Calculated properties

Formula & Symmetry & System & Functional & Remark & Result \\
\hline
TiSn$_{3}$S$_{8}$ (titanium tin sulfide) & R$\bar{3}$m & - & GGA-PBE & - & compression modulus 38 GPa \\
TaMnSi (tantalum manganese silicide) & P$\bar{6}$2m & - & PET-OMat-S (machine-learned potential) & - & elastic tensor component C$_{44}$ 156.6 GPa; Poisson's ratio (Voigt–Reuss–Hill average) 0.237; isotropic aggregate V$_{P}$ 5.690 km/s; polycrystalline transverse sound velocity 3.342 km/s; Θ$_{D}$ (elastic) 460.1 K \\
intermetallic MnFe$_{3}$ & C2/m & +4.5% uniaxial strain along [001], other dimensions held & GGA-PBE & - & total magnetic moment per atom 0.00 μ_B/atom \\
BaCu$_{3}$Cr$_{4}$O$_{12}$ (barium copper chromium oxide) & R$\bar{3}$ & - & r²SCAN & - & largest local spin magnetic moment μ$_{spin}$ 2.640 μB \\
CoNiGeSi & P4mm & on the lattice of PtNiGeSi & rSCAN & - & total magnetic moment per atom 0.23 μ_B/atom \\
ZnCdTe$_{2}$ (zinc cadmium telluride) & P$\bar{4}$m2 & at 3 GPa & r²SCAN & - & a-axis length 4.370 Å; cell length c 6.276 Å; crystal density 5.998 g/cm3; mean nearest-neighbor separation 2.654 Å; minimum first-shell distance around Cd 2.769 Å; longest Cd bond length in the first coordination shell 2.769 Å \\
monoclinic In6TeSSe4 & Cm & - & SevenNet-l3i5+D3(BJ) (machine-learned potential) & - & compression modulus 25 GPa \\
diphosphorus trisulfide (P$_{2}$S$_{3}$) & Pnma & on the lattice of P2Se3 & HSE06@PBE & - & theoretical smallest direct gap 1.367 eV \\
YGa$_{3}$N$_{4}$ (yttrium gallium nitride) & R$\bar{3}$m & - & GGA-PBEsol & doubtful: it includes the strain energy of another functional's geometry & enthalpy of formation -0.68 eV/atom \\
molybdenum dioxide (MoO$_{2}$) & Pnnm & on the lattice of MnO2 & GGA-PBEsol & - & electronic DOS in a window of about ±0.2 eV centered on the Fermi energy 0.578 states/eV per atom \\
Sc$_{2}$NF$_{2}$Br & P$\bar{6}$m2 & - & PET-MAD-S 1.6 (machine-learned potential) & - & elastic tensor component C$_{44}$ 29.38 GPa \\
FeB-type titanium monosilicide & - & at 5 GPa & GGA-PBEsol & - & electronic DOS in a window of about ±0.2 eV centered on the Fermi energy 0.285 states/eV per atom \\
HfMoN$_{2}$ (hafnium molybdenum nitride) & P$\bar{3}$m1 & +3% biaxial strain in the (0001) plane & GGA-PBE & - & ε$_{zz}$ (z normal to the (0001) plane) -1.634 % \\
Na2SeO & P31m & - & LDA & - & effective mass of electrons 0.40 m₀ \\
intermetallic Co$_{2}$PtNi & C2/m & +3.6% biaxial strain in the (001) plane & GGA-PBE & - & total magnetic moment per atom 1.13 μ_B/atom \\
FeSi-type ruthenium monosilicide & P2$_{1}$3 & - & GGA-PBEsol & without LO-TO splitting & ω$_{max}$(Γ) 447 1/cm \\
HfSi$_{5}$C$_{5}$Sn & P3m1 & at 15 GPa & GGA-PBEsol & - & theoretical band-gap energy 0.00 eV \\
MoReS$_{3}$Te & P3m1 & at 1.5 GPa & PBE+D3(BJ) & - & a-axis length 3.263 Å; cell length c 12.02 Å; crystal density 7.577 g/cm3; mean nearest-neighbor separation 2.446 Å; minimum first-shell distance around Mo 2.401 Å; longest Mo bond length in the first coordination shell 2.704 Å \\
TiTa2W3 & P2/m & -1.2% biaxial strain in the (100) plane & r²SCAN & - & electronic DOS in a window of about ±0.2 eV centered on the Fermi energy 0.889 states/eV per atom; elastic strain energy 5.451 meV per atom; average of the two in-plane principal stresses (tension taken as positive) -4.147 GPa \\
Ti$_{4}$SiPd & P$\bar{6}$m2 & - & r²SCAN & - & theoretical band-gap energy 0.00 eV \\
InGa$_{2}$AlO$_{6}$ (indium gallium aluminum oxide) & Cm & +1.5% biaxial strain in the (100) plane & GGA-PBE & - & a-axis length 12.55 Å; unit cell dimension b 3.186 Å; cell length c 6.051 Å; crystal density 5.326 g/cm3; mean nearest-neighbor separation 1.882 Å; minimum first-shell distance around In 2.129 Å \\
Na14Mn2O9 & P-3 & - & PBE+U & - & enthalpy of formation -1.56 eV/atom \\
SrAl$_{2}$TiO$_{6}$ (strontium aluminum titanium oxide) & R32 & at 6 GPa & r²SCAN & - & harmonic mean of the directional hole effective masses 1.323 m₀ \\
Zr$_{2}$CN & P4/mmm & +1.5% uniaxial strain along [100] & LDA & - & theoretical band-gap energy 0.00 eV \\